{"compound": "Ba7Co2Ta3Nb2O21", "space_group": "R-3m", "method": "DFT (r2SCAN)", "atomic volume [Å3/atom]": 13.8}
{"compound": "GaTi2VO8", "space_group": "No. 13", "method": "r2SCAN+rVV10", "E_f [eV/atom]": -2.86}